Task: estimate the PBE+D3(BJ) result for ordered AlTe₀.₅Se₀.₂₅S₀.₂₅ [P3m1, #156] (at the lattice parameters of Ga₄Te₂SeS).
Answer: calculated smallest direct gap 0.936 eV

Q: What does HSE06 give for AuBr [P42/ncm]?
A: The calculated smallest direct gap is 2.218 eV.

Task: estimate the WC result for GaBN₂ [R3m, #160].
Answer: mean electron mass 0.44 m_e

Task: estimate the rev-vdW-DF2 result for WNbP2Br2 [P-6m2].
Answer: volume 19.3 Å³/atom